Computed values

Q: What does DFT (r2SCAN) give for Sc$_2$Nb$_3$V$_2$Mn$_8$ [I-4]?
A: The mass density is 6.61 g/cm^3, the decomposition energy (negative if stable) is 82 meV atom⁻¹, the E$_{coh}$ per atom is 4.21 eV atom⁻¹ and the DOS at E$_F$ is 0.84 per eV per atom.